First-principles data

formula; symmetry; case; functional; net magnetic moment μ [μB per atom]
Tl2MnAlF7; Imma; -; PBE+U; 0.00
1T-vanadium ditelluride; P-3m1; [0001] axis strained uniaxially by +1%; TM; 0.36
CrMoO3; R-3c; -; v2-sregTM; 0.68
LaTiAl2O6; P-3m1; in the unit cell of LaLuAl2O6; HSE06; 0.10
chromium nitride; I4/mmm; -; GAM; 0.00
CsCl-type uranium antimonide; -; -; r2SCAN; 1.51
NiCu; Pm-3m; -; r2SCAN+SOC; 0.12
lanthanum chromate(V); I41/a; alternating spin-up and spin-down (001) planes; vdW-DF-cx; 0.00